{"compound": "ZrNi3Si8", "space_group": "C222", "method": "PBE", "DOS near EF (about ±0.4 eV) [states/eV per atom]": 0.483}
{"compound": "Al6N3P2As", "space_group": "P3m1, trigonal", "method": "r2SCAN", "DOS near EF (about ±0.4 eV) [states/eV per atom]": 0.042}
{"compound": "W3ZrSe8", "space_group": "Pmm2, orthorhombic", "method": "LDA", "DOS near EF (about ±0.4 eV) [states/eV per atom]": 0.330}
{"compound": "Mo3W5N8", "space_group": "C2/m", "system": "-1.2% uniaxial strain along [001]", "method": "TPSS", "DOS near EF (about ±0.4 eV) [states/eV per atom]": 0.413, "E_strain [meV per atom]": 3.334, "uniaxial stress (tension positive) [GPa]": -8.330}
{"compound": "TaWS2Se2", "space_group": "P3m1", "method": "LDA", "DOS near EF (about ±0.4 eV) [states/eV per atom]": 0.349}
{"compound": "HfV3Si8", "space_group": "Amm2", "system": "+1.5% uniaxial strain along [001], other dimensions held", "method": "PBEsol", "DOS near EF (about ±0.4 eV) [states/eV per atom]": 0.544, "E_strain [meV per atom]": 1.527, "uniaxial stress (tension positive) [GPa]": 2.534}
{"compound": "In4TiAlAs5P", "space_group": "Cm, monoclinic", "method": "PBE", "remark": "doubtful", "DOS near EF (about ±0.4 eV) [states/eV per atom]": 0.288, "spin polarisation near the Fermi level [%]": 77.28}
{"compound": "RuCo2NiSi8", "space_group": "Cmmm, orthorhombic", "system": "at 7.5 gigapascals", "method": "PBEsol", "DOS near EF (about ±0.4 eV) [states/eV per atom]": 0.306}
{"compound": "NbW2TiSe8", "space_group": "P3m1, trigonal", "method": "r2SCAN", "DOS near EF (about ±0.4 eV) [states/eV per atom]": 0.303}
{"compound": "Ir2Co3AgAl6", "space_group": "P-3m1, trigonal", "method": "PBEsol", "DOS near EF (about ±0.4 eV) [states/eV per atom]": 0.447}
{"compound": "Co2Ni2SnSi7", "space_group": "Fmm2, orthorhombic", "system": "in the Co2Ni2Si7Ge lattice", "method": "PBEsol", "DOS near EF (about ±0.4 eV) [states/eV per atom]": 0.207}
{"compound": "WSi3C4", "space_group": "P3m1, trigonal", "method": "LDA", "remark": "doubtful: the average over energy may be far from the value at the Fermi level itself, and can even change the other way", "DOS near EF (about ±0.4 eV) [states/eV per atom]": 0.195}